{"formula": "orthorhombic LaGaO3", "sg": "Pnma", "xc": "GGA-PBEsol", "formation enthalpy [eV/atom]": -2.82}
{"formula": "PtRuTaTi", "sg": "Pmmm", "xc": "GGA-PBE", "formation enthalpy [eV/atom]": -0.57}